Simulation summary

formula; case; functional; remark; ΔEB(Ga 2p) with respect to the pristine-film Ga average [eV]
InGaZnO4 quenched into the amorphous state at 3 K ps⁻¹; "Ga atom (neighbours O at 1.82, 1.87 and 1.88 Å; H at 1.53 Å; nearest metal Ga at 3.02 Å; 1.53 Å from the defect) at an O vacancy holding one H (charge -1; as H on metal; the missing O was bonded to 1 In and 2 Ga; nearest metals Ga at 1.6 Å, In at 1.6 Å, Ga at 2.2 Å, In at 3.1 Å and Ga at 3.6 Å)"; LAK ΔSCF on r²SCAN geometries; "not checked against measurements; a learned potential made the glass; metals trap two of the electrons, and in HSE06 such forms are almost never as stable as charge +1; without the cell's charged background, about 0.2 eV higher per unit of positive charge"; -0.64